## CuCrTeO6 (space group Pc, monoclinic), (010)-oriented surface
r2SCAN+U results
surface energy per unit area: 0.80 J m-2

## Ta2V3Mn (space group R-3m, rhombohedral), (02-21)-oriented surface, spin-restricted
r²SCAN results
surface energy per unit area: 3.33 J m-2

## Ga2S3 (space group R-3m, rhombohedral), (0001)-oriented surface
r2SCAN+rVV10 results
surface energy per unit area: 0.15 J m-2

## α-La2S3, (101)-oriented surface
r²SCAN results
surface energy per unit area: 0.70 J m-2

## Cu2HgSiTe3Se (space group Cm, monoclinic), (001)-oriented surface
r²SCAN results
surface energy per unit area: 0.30 J m-2

## MgPdSi (space group P63/mmc, hexagonal), (0001)-oriented surface
r²SCAN results
surface energy per unit area: 0.85 J m-2

## Mg2MnF6 (space group P-31m, trigonal), (11-20)-oriented surface
r2SCAN+U results
surface energy per unit area: 0.77 J m-2

## ScCuZn (space group Amm2, orthorhombic), (102)-oriented surface
r²SCAN results
surface energy per unit area: 1.61 J m-2

## Eu2VO4 (space group I4/mmm), (114) surface
r²SCAN results
surface energy per unit area: 1.30 J m-2

## TiPt12In3 (space group P4/mmm, tetragonal), (113)-oriented surface
r²SCAN results
surface energy per unit area: 1.72 J m-2

## Pt5TlSi (space group P4/mmm, tetragonal), (113)-oriented surface
r²SCAN results
surface energy per unit area: 1.47 J m-2

## Bi2O2(SO4) (space group C2/c, monoclinic), (31-1)-oriented surface
r²SCAN results
surface energy per unit area: 0.47 J m-2

## Th5Cu6 (space group Cmmm, orthorhombic), (131)-oriented surface
r²SCAN results
surface energy per unit area: 1.23 J m-2

## ZrTa2C2 (space group Immm, orthorhombic), (011)-oriented surface
r2SCAN+rVV10 results
surface energy per unit area: 3.02 J m-2

## ZrAl2Ge (space group I4/mmm, tetragonal), (101)-oriented surface
PBEsol results
surface energy per unit area: 1.44 J m-2

## Nb5AlC2 (space group Immm, orthorhombic), (010)-oriented surface
r²SCAN results
surface energy per unit area: 2.31 J m-2

## SrAl12 (space group I4/mmm, tetragonal), (112)-oriented surface
r²SCAN results
surface energy per unit area: 0.89 J m-2

## Mg16Cd7GeTe8Se16 (space group Pm, monoclinic), (13-1)-oriented surface
r²SCAN results
surface energy per unit area: 0.37 J m-2

## Ba6Ni5O15 (space group R32, rhombohedral), (11-23)-oriented surface
r²SCAN results
remark: may be polar
surface energy per unit area: 1.05 J m-2

## Cu2GaBO4 (space group I-4, tetragonal), (102)-oriented surface
r²SCAN results
surface energy per unit area: 0.81 J m-2

## VMo (space group Cmmm), (131) surface
r²SCAN results
surface energy per unit area: 3.16 J m-2

## G-phase Zr6Co7Al16, (110)-oriented surface
r²SCAN results
surface energy per unit area: 2.01 J m-2

## TaPt2Be (space group P4/mmm, tetragonal), (103)-oriented surface
r²SCAN results
surface energy per unit area: 2.24 J m-2

## Cd2Sn2SbAs3 (space group C2, monoclinic), (111)-oriented surface
r2SCAN+rVV10 results
surface energy per unit area: 0.61 J m-2

## NbIr2 (space group I41/amd, tetragonal), (114)-oriented surface
r²SCAN results
surface energy per unit area: 2.69 J m-2

## Ce3GeO8 (space group I-42m, tetragonal), (103)-oriented surface
r²SCAN results
surface energy per unit area: 1.11 J m-2

## DyHg3 (space group P63/mmc, hexagonal), (10-10)-oriented surface
r²SCAN results
surface energy per unit area: 0.63 J m-2

## LiHf2N3 (space group Immm, orthorhombic), (010)-oriented surface
r²SCAN results
surface energy per unit area: 1.36 J m-2

## CdSiP2 chalcopyrite, (101)-oriented surface
r2SCAN+rVV10 results
remark: perhaps lowered by a distortion
surface energy per unit area: 1.11 J m-2

## Cd3IrO6 (space group R-3, rhombohedral), (01-12)-oriented surface
r²SCAN results
surface energy per unit area: 0.93 J m-2

## Ti4As3 (space group I-43d, cubic), (611)-oriented surface
PBEsol results
surface energy per unit area: 1.54 J m-2

## LaAlTeO6 (space group P312, trigonal), (2-1-12)-oriented surface
r²SCAN results
surface energy per unit area: 1.27 J m-2